First-principles data

We ran LAK ΔSCF on r2SCAN geometries on an O atom (of a hydroxyl; neighbours Ga at 1.95 Å (which has 4 O), Ga at 2.07 Å (5 O), In at 2.53 Å (6 O); H at 0.981 Å; 0.98 Å from the defect) at interstitial H (charge -1; as a hydroxyl; nearest metals Ga at 2.5 Å, Ga at 2.5 Å, Zn at 2.6 Å, Zn at 3.0 Å and In at 3.3 Å) in a-InGaZnO₄ (remark: a learned potential made the glass; it may ionize in a larger cell; metals trap two of the electrons, and in HSE06 such forms are almost never as stable as charge +1; includes a lasting rearrangement of the glass; without the cell's charged background, about 0.2 eV higher per unit of positive charge) and found that its XPS chemical shift ΔE_b of the O 1s level relative to its mean in the defect-free film is 1.65 eV.